Calculated properties

Compound  Space group  System  Functional  Remark  Planar fault energy [mJ/m²]
SiC  F-43m  (111) ISF, free-hole density of 10×10²⁰ /cm³  r²SCAN  not checked against measurements  8.2